Simulation summary

Q: What does optB88-vdW//rev-vdW-DF2 give for the elementary step AlI3* → AlI2* + I* on Al3Ta(110) (Al termination) with CH3O pre-adsorbed at 8.6 per nm² (in-plane cell area 1.4 nm²) (remark: the same calculation in rev-vdW-DF2 missed its lab check on clean surfaces' barriers; the layer has a lower arrangement that the search missed; the surface itself rearranges; only an estimate, as no saddle converged; it binds differently on the clean surface)?
A: The change in transition-state energy from the clean surface, with both energies relative to the gas is 2.17 eV.

Q: What does r²SCAN give for the V_C–Sn_C complex in carbon (space group Fd-3m) (most favourable atomic arrangement for each defect charge)?
A: The lowest eigenvalue of the elastic dipole tensor in charge state 0 (positive for lattice expansion) is 1.8 eV, the intermediate principal elastic dipole component, charge 0 (sign convention: positive = expansive) is 43.5 eV and the largest principal value of the elastic dipole tensor in charge state 0 (positive for lattice expansion) is 43.5 eV.